DFT results

- Sc₂YLaO₆ (space group Pmn2₁): HSE06 hybrid DFT average volume per atom 12.7 Å^3/atom
- Bi₂Ba₃ (space group P3̄m1): DFT-LDA average volume per atom 43.4 Å^3/atom
- ZrAg₂CuLiSe₄ (space group P4̄2m): r2SCAN meta-GGA average volume per atom 24.6 Å^3/atom
- In₄ScYN₆ (space group C2/m): DFT-LDA average volume per atom 12.5 Å^3/atom